| compound | symmetry | system | theory | remark | polycrystalline transverse sound velocity [km/s] | Debye temperature from elastic constants [K] |
|---|---|---|---|---|---|---|
| Mg5FeNi2O8 | P4/mmm | - | PBEsol | not the ground state | 4.459 | 701.8 |
| ZrRhGa | P63/mmc | - | PBEsol | - | 2.571 | 340.8 |
| Zr4Pt2NiPd | P1 | P1 ordering, 67% unlike pairs | PET-OMat-S (machine-learned potential) | - | 2.095 | 265.0 |
| CaUSi4 | C2/c | - | SevenNet-0 (machine-learned potential) | - | 2.136 | 267.4 |
| GaNbO4 | Cmmm | - | PBEsol | - | 4.112 | 616.3 |
| Ti2Ru2CoCuAl2 | I-4 | - | MACE-MPA-0 (machine-learned potential) | - | 3.518 | 489.3 |
| FeNi5 | P-62m | - | PBEsol | - | 3.215 | 489.0 |
| Ga2SbP | Pmc21 | - | r2SCAN | - | 2.947 | 336.0 |
| SiGe | Pnnm | - | PBEsol | - | 3.794 | 449.9 |
| HfIn2F8 | C2/m | - | PBEsol | doubtful | 1.545 | 198.8 |
| Mg2Sn2PAs3 | Amm2 | - | MACE-MPA-0 (machine-learned potential) | - | 1.795 | 199.1 |
| Ti2VAu | Ama2 | - | HSE06 | - | 3.251 | 431.0 |
| TaCo5Zn4 | P4/mmm | using the TaPd5Zn4 cell parameters | PBEsol | - | 1.637 | 225.5 |
| CsYMnCl6 | P-31c | - | PET-OMat-S (machine-learned potential) | - | 1.501 | 153.0 |
| CuCd2ScTe4 | Aem2 | - | PET-OMAD-S (machine-learned potential) | - | 1.417 | 150.5 |
| Co2B | I4/mcm | - | PBEsol | - | 3.690 | 605.8 |
| Ni2AuCuSn4 | P312 | - | PET-OMat-S (machine-learned potential) | - | 1.927 | 240.3 |
| Cs3KAg2Sb2 | Pm | - | PBEsol | - | 1.168 | 115.3 |
| W2Co3Cu | R-3m | using the Nb2Co3Cu cell parameters | r2SCAN | - | 2.309 | 331.9 |
| Fe5Al4Ge | P4/mmm | - | PBEsol | - | 4.119 | 604.0 |
| HfGe | Immm | - | r2SCAN | - | 2.342 | 291.9 |
| W2NiPt | I4/mmm | - | MACE-MPA-0 (machine-learned potential) | - | 2.543 | 348.1 |
| ThSeF2 | Pmmn | using the ThSF2 cell parameters | PBEsol | - | 2.456 | 327.0 |
| Ba2HfO4 | I4/mmm | at 15 GPa | PBEsol | - | 2.841 | 385.6 |
| Lu4Sb2BiAs | R3m | R3m ordering, 30% unlike pairs | PET-OMAD-S (machine-learned potential) | doubtful: it relaxed to a cell whose proportions differ from the given one's by over 8% | 1.437 | 160.8 |
| RhCoAl2 | P4/mmm | P4/mmm ordering, 67% unlike pairs | PET-OMat-S (machine-learned potential) | - | 3.551 | 506.2 |
| Mg4SSe2Te | C222 | C222 order | SevenNet-l3i5 (machine-learned potential) | - | 2.280 | 252.0 |
| Ta3Pd | Cmmm | at 8 GPa | HSE12s | - | 1.861 | 246.1 |
| Hf3NbN4 | C2/c | - | PET-OMat-S (machine-learned potential) | - | 2.732 | 404.3 |
| SrCuO6I | P-31c | - | MACE-MPA-0 (machine-learned potential) | - | 2.656 | 364.8 |
| ZrIrCuAl | P-43m | - | PET-OMat-S (machine-learned potential) | - | 1.915 | 256.4 |
| Pt2PdCo3 | P3m1 | - | r2SCAN | - | 2.446 | 344.4 |